HfPtS4 [P1], at 6 GPa / r²SCAN+D3(BJ) / hole conductivity effective mass (directional harmonic mean): 0.615 mₑ
CuHgNaS4Si [I-4] / PET-OMat-S+D3(BJ) (machine-learned potential) / elastic stiffness c44: 18.95 GPa / Poisson's ratio (Hill): 0.371 / polycrystalline P-wave velocity: 4.297 km s⁻¹ / transverse acoustic velocity vT in polycrystalline form: 1.944 km s⁻¹ / elastic-constant Debye temperature TD: 236.0 K
Sc2Ag2Cu2InSn [P-4m2] / r2SCAN / elastic stiffness c33: 125.3 GPa / elastic stiffness c44: 61.65 GPa / Poisson's ratio (Hill): 0.349 / polycrystalline P-wave velocity: 4.352 km s⁻¹
Ag / PBEsol / near-Fermi-level density of states (DOS, window half-width ≈ 0.2 eV): 0.262 states/eV per atom / mean Fermi velocity ⟨vF⟩: 14.18 10⁵ m/s / VRH shear modulus G: 35.18 GPa / E_VRH: 96.07 GPa / Poisson's ratio (Hill): 0.366 / polycrystalline P-wave velocity: 3.929 km s⁻¹ [measured: shear modulus = 29 GPa (polycrystal, cast block, average over directions, torsion), Young's modulus = 75.8 GPa (fcc, average), Poisson's ratio = 0.364 (296 K, annealed, >99.9% purity), longitudinal speed of sound = 3.78 km/s]
ordered V2NbMo0.5W0.5Te8 [Amm2] / PBEsol+DMFT / largest paramagnetic-state d-shell local moment at long times: 0.955 Bohr magnetons / max. d-shell μ_inst: 2.101 Bohr magnetons / m*/m_band: 1.779
S2Se2Sn3Te2 [P3m1], P3m1 atomic arrangement with 33% mixed pairs / rev-vdW-DF2 / near-Fermi-level density of states (DOS, window half-width ≈ 0.4 eV): 0.362 states/eV per atom
Y2Co5As2 [P4/mmm], on the lattice of Y2Co5P2 / HSE06 / calculated energy gap: 0.00 eV
BiS3Sb [C2/m] / GW (G0W0@HSE06) / calculated energy gap: 1.77 eV